First-principles data

When the gas-phase reaction WCl(NMe2)5 → WCl(NMe2)4 + NMe2 is calculated with PBE0-D3(BJ) (remark: not checked against measurements), the bond dissociation enthalpy at 298 K is 173.3 kJ/mol and the reaction entropy at a temperature of 298 K and a pressure of 1 bar is 222 J/(mol K).